[r2SCAN+U] BaV4O11 [Cmc21], (110) surface, another cut: γ_surf = 0.16 J m⁻²
[HSE06 hybrid DFT] lithium niobite (LiNbO2) [R3m]: computed VBM–CBM gap = 2.45 eV